[r2SCAN+rVV10] C15 Laves phase Pt2Ba: net magnetization = 0.00 μB/atom
[r²SCAN] Au2Ba3 (0001) surface [#148]: work function Φ = 2.40 eV
[r²SCAN] MgBeSn2P4 [I-4] (remark: no self-trapped carrier was found): self-trapping energy of the hole polaron = 0.00 eV
[r2SCAN+rVV10] K2SrSe2O8 [#166]: mean atomic volume = 14.8 Å3/atom
[r²SCAN] TaZr3N4 [#166]: mean atomic volume = 11.7 Å3/atom
[r²SCAN] Zr3Ca2O8 [#12] (remark: without LO-TO splitting): highest Γ-point phonon frequency = 644 1/cm
[an optimally tuned hybrid (PBE-based, with a spin-orbit correction)] Hf3Sr2O8 [#12]: calculated difference between the minimum direct gap and the fundamental gap with the optimally tuned hybrid functional = 0.17 eV
[HSE] MgH2 [#61]: calculated lowest direct bandgap = 2.98 eV
[the study of a molecule's splitting in DFT (r2SCAN, on a path from the gas that only a learned potential relaxed)] Hf3MnN [Cmcm], (130) surface (remark: on (130)): E_a(H2O(g) dissociative adsorption, r2SCAN) = 0.00 eV
[r2SCAN+rVV10] CuNi2Ti (100) surface [#59], treated as non-magnetic: work function Φ = 4.74 eV
[HSE] ScInS3 [P-1]: calculated lowest direct bandgap = 2.61 eV
[HSE] Ti2La2O7 [#36]: E_form = -3.48 eV/atom